Calculated properties

Compound, Case, Method, Remark, Thermochemical onset at 0 K [eV]
the gas-phase dissociative ionization e⁻ + Sc(iPr)Cl2 → ScCl2 + iPr⁺ + 2 e⁻, -, r2SCAN-D4//ωB97X-D3(BJ), not checked against measurements, 10.05
gas-phase ion-pair formation e⁻ + SiCl(NMe2) → SiCl⁻ + NMe2⁺ (rearranged) + e⁻, -, r2SCAN-D4//ωB97X-D3(BJ), not checked against measurements, 8.43
gas-phase dissociative electron attachment e⁻ + Nb(O)HEt2 → Nb(O)HEt + C2H5⁻, -, B2GP-PLYP-D3(BJ)//ωB97X-D3(BJ), not checked against measurements, 3.20
the gas-phase ion-pair formation e⁻ + PtCp2 → PtCp⁺ + Cp⁻ + e⁻, -, B2GP-PLYP-D3(BJ)//ωB97X-D3(BJ), not checked against measurements; a ground state's spin is unsure, 8.84
gas-phase dissociative ionization e⁻ + MoCl2(NCMe)2 → MoCl(NCMe)2⁺ (rearranged) + Cl + 2 e⁻, NCMe: acetonitrile, PBE0-D3(BJ)//ωB97X-D3(BJ), not checked against measurements, 9.60
the gas-phase dissociative ionization e⁻ + MnCp(CO)2(OH2) → MnCp(CO)2⁺ + H2O + 2 e⁻, -, r2SCAN-D4//ωB97X-D3(BJ), not checked against measurements; a ground state's spin is unsure, 7.84
gas-phase dissociative ionization e⁻ + Mg(EtCp)F → MgF⁺ + EtCp + 2 e⁻, -, CCSD(T)//ωB97X-D3(BJ), not checked against measurements, 11.33
the gas-phase dissociative ionization e⁻ + BMe3(thf) → BMe2(thf)⁺ + CH3 + 2 e⁻, thf: tetrahydrofuran, B2GP-PLYP-D3(BJ)//ωB97X-D3(BJ), not checked against measurements, 7.91
gas-phase dissociative electron attachment e⁻ + SiCl2(NMe2)2 → SiCl(NMe2)2 + Cl⁻, -, CCSD(T)//ωB97X-D3(BJ), not checked against measurements, 1.41
gas-phase ion-pair formation e⁻ + NiCl2(NHMe2) → NiCl(NHMe2)⁺ + Cl⁻ + e⁻, -, CCSD(T)//ωB97X-D3(BJ), not checked against measurements, 7.47
gas-phase dissociative electron attachment e⁻ + SbCl3(py) → SbCl2(py)⁻ (as loosely held pieces) + Cl, py: pyridine, ωB97M-V//ωB97X-D3(BJ), not checked against measurements, 1.56
gas-phase ion-pair formation e⁻ + WCl5(SMe) → WCl5⁻ + SMe⁺ (rearranged) + e⁻, -, B2GP-PLYP-D3(BJ)//ωB97X-D3(BJ), not checked against measurements, 6.41
gas-phase dissociative ionization e⁻ + AsMe2(SMe) → AsMe2 + SMe⁺ (rearranged) + 2 e⁻, -, PBE0-D3(BJ)//ωB97X-D3(BJ), not checked against measurements, 10.59
gas-phase dissociative ionization e⁻ + Sc(SMe)3 → Sc(SMe)2 + SMe⁺ (rearranged) + 2 e⁻, -, CCSD(T)//ωB97X-D3(BJ), not checked against measurements, 11.83
gas-phase dissociative electron attachment e⁻ + YCl3(NMe3) → YCl2(NMe3)⁻ + Cl, -, ωB97M-V//ωB97X-D3(BJ), not checked against measurements, 5.22
the gas-phase dissociative ionization e⁻ + GaMe3(NHMe2) → GaMe2(NHMe2) + CH3⁺ + 2 e⁻, -, CCSD(T)//ωB97X-D3(BJ), not checked against measurements, 13.20
gas-phase dissociative electron attachment e⁻ + BCl2(hfac) → BCl(hfac) + Cl⁻, hfac: hexafluoroacetylacetonato, ωB97M-V//ωB97X-D3(BJ), not checked against measurements, -0.98
gas-phase ion-pair formation e⁻ + PtMe3(NH2) → PtMe2(NH2)⁺ + CH3⁻ + e⁻, -, r2SCAN-D4//ωB97X-D3(BJ), not checked against measurements, 9.19
fragmentation of gaseous SiCl3(OAc) into SiCl3 and OAc⁻ upon electron capture, -, CCSD(T)//ωB97X-D3(BJ), not checked against measurements, 1.85
gas-phase dissociative electron attachment e⁻ + TaCl4(Me-amd) → TaCl3(Me-amd)⁻ + Cl, "Me-amd: N,N'-dimethylacetamidinato", PBE0-D3(BJ)//ωB97X-D3(BJ), not checked against measurements; a ground state's spin is unsure, 2.88
TiCl2(OAc) + Cl⁺ + 2e⁻ channel in the electron ionization of gas-phase TiCl3(OAc), -, CCSD(T)//ωB97X-D3(BJ), not checked against measurements; some of this molecule's thresholds have a large triples correction, 16.26
CoI(CO)2⁺ + CO + 2e⁻ channel in electron ionization of gas-phase CoI(CO)3, -, CCSD(T)//ωB97X-D3(BJ), not checked against measurements; some of this molecule's thresholds have a large triples correction; a ground state's spin is unsure, 9.60
gas-phase dissociative ionization e⁻ + Ti(OMe)4(NHMe2) → Ti(OMe)4⁺ + HNMe2 + 2 e⁻, -, B2GP-PLYP-D3(BJ)//ωB97X-D3(BJ), not checked against measurements, 9.46
the gas-phase ion-pair formation e⁻ + Zr(NMe2)3(OSiH3) → Zr(NMe2)3⁺ + SiH3O⁻ + e⁻, -, PBE0-D3(BJ)//ωB97X-D3(BJ), not checked against measurements, 7.76
"process e⁻ + Fe(C6H6)(C4H6) → Fe(C4H6)⁻ + C6H6 (DEA, gas phase)", ligand: butadiene, PBE0-D3(BJ)//ωB97X-D3(BJ), not checked against measurements; the double hybrid and the other functionals disagree; a ground state's spin is unsure, 0.93
gas-phase dissociative ionization e⁻ + W(CO)5(py) → W(CO)4(py) + CO⁺ + 2 e⁻, py: pyridine, ωB97M-V//ωB97X-D3(BJ), not checked against measurements, 15.92
gas-phase dissociative electron attachment e⁻ + GaH2(hmds) → GaH(hmds) + H⁻, hmds: bis(trimethylsilyl)amido, PBE0-D3(BJ)//ωB97X-D3(BJ), not checked against measurements, 2.65
gas-phase dissociative electron attachment e⁻ + CrCp(OH) → Cr(OH) + Cp⁻, -, ωB97M-V//ωB97X-D3(BJ), not checked against measurements, 1.51
gas-phase dissociative ionization e⁻ + Cu(nacnac)(C2H4) → Cu(nacnac) + C2H4⁺ + 2 e⁻, "nacnac: N,N'-dimethyl-2,4-pentanediiminato", B2GP-PLYP-D3(BJ)//ωB97X-D3(BJ), not checked against measurements, 11.76
gas-phase dissociative ionization e⁻ + YPhCl2 → YCl2⁺ + Ph + 2 e⁻, -, PBE0-D3(BJ)//ωB97X-D3(BJ), not checked against measurements, 9.90
the gas-phase dissociative ionization e⁻ + YCp2H → YCpH⁺ + Cp + 2 e⁻, -, B2GP-PLYP-D3(BJ)//ωB97X-D3(BJ), not checked against measurements, 10.18
the gas-phase dissociative ionization e⁻ + BMe(NMe2)2 → BMe(NMe2) + NMe2⁺ (rearranged) + 2 e⁻, -, B2GP-PLYP-D3(BJ)//ωB97X-D3(BJ), not checked against measurements, 10.33